LiGe<sub>3</sub>SbTe<sub>5</sub>(010) slab [Cm, No. 8]
functional: r2SCAN
surface energy γ: 0.35 J/m^2